Simulation summary

When a P dopant on an O site (PO) in aluminum oxychloride (Pmmn) (substituted fraction x = 1/8) is calculated with HSE06@PBE, the theoretical largest energy gap near the Fermi level is 3.175 eV, the theoretical E_LUMO − E_HOMO is 1.183 eV, the net spin magnetic moment per cell is 1 μ_B and the largest local spin magnetic moment μ_spin is 0.249 μ_B.

When In₃Ga₃Te₅Se (Pm) is calculated with PBE, the formation energy per atom is -0.26 eV per atom.

We ran PBE on a Ge dopant on a Si site (GeSi) (6-fold site) in Ir₂Si₃ (P-3m1) (substituted fraction x = 1/18) and found that its a-axis length is 4.070 Å, its cell parameter along the c axis is 5.212 Å, its mean dopant-site bond length (CN = 6) is 2.575 Å and its relative change in volume per atom is 0.800 %.

We ran PBEsol on neutral interstitial Si (Siᵢ) in ordered Ge₀.₁₂₅Si₀.₈₇₅ (P-43m) (supercell of 32 atoms, under silicon-rich conditions) and found that its E_f is 3.37 eV.

When Ga substituting for Si in Zr2Si (I4/mcm) (1 in 8) is calculated with PBE (remark: doubtful: it includes the strain energy of another functional's geometry), the energy of substitution is 1.00 eV.

We ran PBE on a neutral vacant Tl site (VTl) in B2 CaTl (32-atom simulation cell) and found that its electronic DOS in a window of about ±0.4 eV centered on the Fermi energy is 0.562 states/eV per atom.

We ran SevenNet-l3i5 (machine-learned potential) on the (11-20) surface of Cu2GaAlO4 (P-3m1) (7.3 Å film) and found that its E_surf is 1.02 J m-2.

We ran GFN1-xTB (tight binding) on gallium arsenide and found that its bulk modulus B is 57 GPa. Measurements on it find a bulk modulus of 75 GPa (cubic).

When the dinickel boride(100) surface (I4/mcm) (5.0 Å thin film) is calculated with PBE, the electronic DOS in a window of about ±0.2 eV centered on the Fermi energy is 0.639 states/eV per atom.

When the tantalum pentoxide(010) surface (Cmmm) (13.1 Å thin film) is calculated with PBEsol, the valence band maximum below the vacuum level is 5.66 eV.

When a neutral Ti vacancy (11-fold site) in Ti5Ga4 (P63/mcm) (36-atom cell) is calculated with r2SCAN, the average outward displacement of the defect's nearest neighbors is -0.097 Å and the largest host-atom relaxation distance is 0.452 Å.

We ran r2SCAN on the (001) surface of SnGe (Pmma) (12.5 Å film, hydrogen-capped) and found that its electron affinity is 4.69 eV.